{"formula": "amorphous InGaZnO4 quenched at 3 K/ps", "case": "O atom (bonded to 2 In, 1 Ga and 1 Zn at 2.02 to 2.20 Å), quenched structure 3, no defects", "xc": "HSE06 on r²SCAN geometries", "remark": "such values missed their lab check; a learned potential made the glass", "¹⁷O NMR quadrupolar coupling parameter C_Q [MHz]": 3.39}